Task: estimate the rev-vdW-DF2 result for SiH₂Cl on MnP-type RhSi(011), Si-terminated, in the b < a < c axis setting (remark: this method missed its lab check; some starts fell apart, so it may be short-lived).
Answer: formation energy relative to SiH₄(g), HCl(g) and H₂(g) -2.17 eV

Q: What does DD-PBE0 give for the N_O defect in amorphous InGaZnO₄ (oxygen position formerly bound to zinc (1.91 Å) and indium (2.16, 2.16, 2.29 Å), electron chemical potential at the CBM, atomic references ½N₂ and ½O₂) (remark: a learned potential made the glass; not checked against measurements, and a related check on crystals missed; a single hole may be bound too weakly; one site in one model)?
A: The formation energy in charge state 0 is 4.96 eV.

Q: What does r²SCAN+rVV10//rev-vdW-DF2 give for adsorbed CH₂N on Al-terminated Al₃Ta(110) (remark: the same calculation in rev-vdW-DF2 missed its lab check)?
A: The formation energy relative to CH₄(g), NH₃(g) and H₂(g) is 1.18 eV.

Q: What does DD-PBE0 give for one added water molecule (whole or as two hydroxyls) in amorphous In-Ga oxide (In:Ga = 1:2) (at a site beside a void where it rests at charge 0 as two hydroxyls, with O bonded to Ga at 1.97 Å, In at 2.20 Å, In at 2.64 Å, and O bonded to Ga at 1.90 Å, Ga at 1.97 Å, Fermi level at the conduction band minimum, against water vapour) (remark: a learned potential made the glass; not checked against measurements, and a related check on crystals missed; without dispersion; one site in one model)?
A: The formation energy in charge state 0 is -0.85 eV.

Q: What does r²SCAN give for interstitial H near the interface of Al2O3 on As-terminated In0.5Ga0.5As(001) (1.6 Å into the In0.5Ga0.5As from interface 2, the lower As-terminated (001) face of In0.5Ga0.5As against Al2O3, bonded to 1 As at charge +1, bonded to 1 As at charge -1, Fermi level at the VBM of In0.5Ga0.5As, against H2 molecules) (remark: one site in one model; its depth differs with its charge; not checked against measurements)?
A: The defect formation energy in charge state -1 is 0.62 eV.

Task: estimate the DD-PBE0 result for self-trapped holes (a peroxide at charge +2) in amorphous In-Zn oxide (In:Zn = 2:1) (on atoms within a few Å of an O site at the top of the valence band, originally bonded to Zn at 1.88 Å, Zn at 1.90 Å, In at 2.05 Å, Fermi level at the conduction band minimum, against the perfect film) (remark: a learned potential made the glass; not checked against measurements, and a related check on crystals missed; a single hole may be bound too weakly; one site in one model; includes a lasting rearrangement of the glass; a lower form of another sort isn't counted).
Answer: formation energy in charge state +1 1.85 eV

Q: What does optB88-vdW//rev-vdW-DF2 give for NH₂N/Mo(111) (remark: the same calculation in rev-vdW-DF2 missed its lab check)?
A: The ΔEf [NH₃(g)/H₂(g) reference] is 0.08 eV.

Q: What does r²SCAN give for N_O in amorphous In-Ga-Zn-O (In:Ga:Zn = 4:1:1) (oxygen position formerly bound to gallium (2.07 Å) and indium (2.18, 2.19, 2.20 Å), electron chemical potential at the CBM, atomic references ½N₂ and ½O₂) (remark: a learned potential made the glass; not checked against measurements, and a related check on crystals missed; a single hole may be bound too weakly; one site in one model)?
A: The formation energy in charge state 0 is 4.92 eV.

Task: estimate the optB88-vdW//rev-vdW-DF2 result for the SiH₃SiH₂ adsorbate on Rh(111) precovered with acetylacetonate (acac) at an areal density of 1.9 nm⁻² (1.57 nm² cell, acac: acetylacetonate) (remark: the same calculation in rev-vdW-DF2 missed its lab check on clean surfaces; a bond is so stretched that an adsorbate may be little more than its pieces; an adsorbed state may be short-lived).
Answer: ΔEf [SiH₄(g)/H₂(g) reference] -3.53 eV

Q: What does optB88-vdW//rev-vdW-DF2 give for CHCC(O)CCHCHC/Ir(111) (remark: the same calculation in rev-vdW-DF2 missed its lab check)?
A: The formation energy relative to CH₄(g), H₂O(g) and H₂(g) is 7.79 eV.

Task: estimate the HISS result for interstitial O₂ in a-Ga₂O₃ (at the edge of a void, where it stays an S = 1 O₂ molecule at net charge 0, neither O attached to a metal, electron chemical potential at the CBM, O₂ gas reservoir) (remark: a learned potential made the glass; not checked against measurements, and a related check on crystals missed; without dispersion; one site in one model).
Answer: formation energy in charge state 0 1.32 eV, formation energy in charge state -1 -0.13 eV and formation energy in charge state -2 -1.61 eV

Task: estimate the HISS result for O_i near the interfaces of the HfO₂/SiO₂/Si(110) stack (0.7 Å into the amorphous SiO2 from interface 3, the second interface of SiO2 with HfO2, bonded to 1 Hf + 1 O at charge 0, bonded to 3 Hf at charge -2, Fermi level at the VBM of Si, against O2 molecules) (remark: one site in one model; the defect moves or rebonds away from this site; its depth differs with its charge; not checked against measurements).
Answer: defect formation energy in charge state -2 -0.47 eV

Task: estimate the r²SCAN+rVV10//rev-vdW-DF2 result for CH3NCH adsorbed on Co/Si-terminated CoSi2(110) (remark: the same calculation in rev-vdW-DF2 missed its lab check).
Answer: formation energy relative to CH₄(g), NH₃(g) and H₂(g) 1.84 eV

Task: estimate the r²SCAN+rVV10//rev-vdW-DF2 result for CH₂CC* on Si-terminated TiSi₂(021) (C49 phase, cell with a < c < b) (remark: the same calculation in rev-vdW-DF2 missed its lab check).
Answer: ΔEf [CH₄(g)/H₂(g) reference] 4.08 eV

Q: What does HSE06 (relaxed in HSE06) give for Cl interstitial in an amorphous In-Zn mixed oxide (In:Zn = 1:2 by moles of metal) (at a site where it rests at charge -1 as a chloride ion, with Cl bonded to Zn at 2.60 Å, In at 2.64 Å, Zn at 2.69 Å, Zn at 2.77 Å, Fermi level at the conduction band minimum, against ½Cl2) (remark: a learned potential made the glass; not checked against measurements; one site in one model)?
A: The formation energy in charge state -1 is -0.58 eV.

Task: estimate the optB88-vdW//rev-vdW-DF2 result for SiHCl₂ adsorbed on the (110) facet of tetragonal-phase MoSi₂ terminated by molybdenum and silicon (remark: the same calculation in rev-vdW-DF2 missed its lab check).
Answer: formation energy relative to HCl(g), SiH₄(g) and H₂(g) -3.06 eV

Q: What does HSE06 (relaxed in HSE06) give for a water molecule taken up intact or as two OH groups by an amorphous oxide of indium, gallium and zinc in the atomic ratio 3:1:1 (at a site beside a void where it rests at charge 0 as two hydroxyls, with O bonded to In at 2.20 Å, In at 2.21 Å, In at 2.42 Å, and O bonded to Ga at 1.88 Å, In at 2.16 Å, Fermi level at the conduction band minimum, against water vapour) (remark: a learned potential made the glass; not checked against measurements, and a related check on crystals missed; without dispersion; one site in one model)?
A: The formation energy in charge state 0 is -1.02 eV.

Task: estimate the HISS result for oxygen vacancy near the a-Al₂O₃/a-InGaZn₄O₇ interface (site with 1 Ga and 3 Zn neighbors in amorphous InGaZn₄O₇, 5.0 Å away from interface 1, electron chemical potential at the a-InGaZn₄O₇ VBM, with respect to O₂ molecules) (remark: one site in one model; includes a wider rearrangement of the stack; not checked against measurements).
Answer: defect formation energy in charge state +1 1.54 eV and defect formation energy in charge state 0 3.26 eV

Task: estimate the r²SCAN+rVV10//rev-vdW-DF2 result for SiH2Cl adsorbed on Si-terminated ZrSi2(021) (axes c < a < b) (remark: the same calculation in rev-vdW-DF2 missed its lab check).
Answer: formation energy relative to SiH₄(g), HCl(g) and H₂(g) -2.04 eV

Task: estimate the HSE06 (relaxed in HSE06) result for H_i defect in amorphous In-Ga-Zn oxide, cation ratio In:Ga:Zn = 3:2:1 (site-averaged, EF at the CBM, relative to ½H₂) (remark: a learned potential made the glass; not checked against measurements).
Answer: formation energy in charge state +1 -0.77 eV and E_f (q = -1, hydride only at q = -1) 1.20 eV

Q: What does HISS give for an O vacancy near the interface of monoclinic-phase ZrO₂(001) on an amorphous SiO₂ layer (5.9 Å into the monoclinic ZrO2 from interface 1, at a site bonded to 3 Zr, Fermi level at the VBM of monoclinic ZrO2, against O2 molecules) (remark: one site in one model; not checked against measurements)?
A: The defect formation energy in charge state +2 is -2.07 eV, the defect formation energy in charge state +1 is 2.06 eV, the defect formation energy in charge state 0 is 6.76 eV, the defect formation energy in charge state -1 is 12.54 eV and the defect formation energy in charge state -2 is 18.66 eV.

Q: What does rev-vdW-DF2 give for adsorbed CH₂OH on β-phase Mo₂N(001) with a mixed Mo–N termination (remark: this method missed its lab check; the program warned about an electronic state)?
A: The formation energy relative to CH₄(g), H₂O(g) and H₂(g) is 0.48 eV.

Q: What does HISS give for an interstitially incorporated N₂ molecule in amorphous indium-zinc oxide (In:Zn molar ratio of 1:1) (at a site beside a void where it rests at charge 0 as an N2 molecule, with N bonded to In at 2.34 Å, and N bonded to In at 2.52 Å, Fermi level at the conduction band minimum, against N2 gas) (remark: a learned potential made the glass; not checked against measurements; without dispersion; one site in one model)?
A: The formation energy in charge state 0 is 1.89 eV.

Task: estimate the HISS result for oxygen vacancy near the a-HfO₂/a-InGaZnO₄ interface (site with 2 Ga and 1 In neighbors in amorphous InGaZnO₄, 6.3 Å away from interface 1, electron chemical potential at the a-InGaZnO₄ VBM, with respect to O₂ molecules) (remark: one site in one model; a nearby site is lower; a lower state of another sort isn't counted; not converged with the cell's size; a lower structure may be missing; not checked against measurements).
Answer: defect formation energy in charge state +2 -2.01 eV

Task: estimate the optB88-vdW//rev-vdW-DF2 result for Ru(CH₃)/Ru(0001) (remark: the same calculation in rev-vdW-DF2 missed its lab check).
Answer: formation energy E_f with respect to solid ruthenium and gaseous CH₄ and H₂ 1.32 eV

Task: estimate the optB88-vdW//rev-vdW-DF2 result for Co(tmeda)Cl adsorbed on Co/Si-terminated CoSi(100) (tmeda: tetramethylethylenediamine) (remark: the same calculation in rev-vdW-DF2 missed its lab check).
Answer: E_form (ref. Co(s), CH₄(g), NH₃(g), HCl(g), H₂(g)) 2.63 eV

Task: estimate the optB88-vdW//rev-vdW-DF2 result for Ti(HN(CH3)2)(N(CH3)2)N adsorbed on N/Ti-terminated TiN(100) (remark: the same calculation in rev-vdW-DF2 missed its lab check).
Answer: formation energy taking Ti(s), CH₄(g), NH₃(g) and H₂(g) as the reference states 0.88 eV

Task: estimate the r²SCAN result for F on O's site in amorphous In-Ga-Zn oxide (In:Ga:Zn = 1:3:6) (at an O site originally bonded to Ga at 1.85 Å, Zn at 1.96 Å, Zn at 2.05 Å, In at 2.63 Å, Fermi level at the conduction band minimum, against ½F2 and ½O2) (remark: a learned potential made the glass; not checked against measurements; one site in one model).
Answer: formation energy in charge state +1 -0.69 eV and formation energy in charge state -1 0.51 eV

Task: estimate the HSE result for interstitially incorporated O close to where an amorphous Al₂O₃ film meets bixbyite-phase In₂O₃(001) (1.9 Å into the amorphous Al2O3 from interface 2, bonded to 2 Al + 1 In at charge +2, bonded to 4 Al at charge -2, Fermi level at the VBM of bixbyite In2O3, against O2 molecules) (remark: one site in one model; the defect moves or rebonds away from this site; its depth differs with its charge; a lower state of another sort isn't counted; not checked against measurements).
Answer: defect formation energy in charge state +2 -0.27 eV

Task: estimate the rev-vdW-DF2 result for AlBrI₃ adsorbed on Al-terminated γ-TiAl(110) (remark: this method missed its lab check).
Answer: formation energy taking Al(s), HBr(g), HI(g) and H₂(g) as the reference states -5.94 eV

Q: What does optB88-vdW//rev-vdW-DF2 give for Cp adsorbed on Si-terminated Mo3Si(110) (remark: the same calculation in rev-vdW-DF2 missed its lab check)?
A: The ΔEf [CH₄(g)/H₂(g) reference] is 5.13 eV.

Q: What does r²SCAN+rVV10//rev-vdW-DF2 give for cyclo[C(CH2CH3)(SiCl)CHCHCHCH] adsorbed on Ni/Si-terminated NiSi(010) (axes b < a < c) (remark: the same calculation in rev-vdW-DF2 missed its lab check)?
A: The formation energy referenced to gas-phase CH₄, SiH₄, HCl and H₂ is 4.37 eV.